Calculated properties

Q: What does RPBE give for substitutional Ta on a Ti site at the C54 TiSi₂(001)/Si-terminated 3C-SiC(111) coincidence interface (solute coverage of one atom per 0.59 nm², surface unit cells matched 3:7, relative rotation 10.7°, 1.6% and 1% strain on SiC, a < b < c setting) (remark: not checked against measurements; an idealized interface, with no sites tried inside the SiC)?
A: The segregation energy at the most stable site, relative to a substitutional site in bulk TiSi₂ (negative = favorable segregation) is 0.14 eV.